compound & case & functional & remark & core-level Hf 4f7/2 binding energy (from the vacuum level of the adsorbate-free surface, calibrated to one measured line) [eV] \\
\hline
hydroxyl-covered monoclinic HfO$_{2}$(-111) with OH densities of 2.3 nm⁻² (terminal) and 2.3 nm⁻² (bridging) & surface Hf atom (bonded to 6 O, and to O of the adsorbate; 1.8 Å below the adsorbate-free surface's top heavy atom) beside intact adsorbed CO2, coverage 0.76 per nm² & PBEsol ΔSCF on r²SCAN+rVV10 geometries & its lab check passed, but had no case like this; its calibration, in a metal, may not carry over; at best metastable, as a reacted form is lower; less sure for a transition metal in a compound & 21.17 \\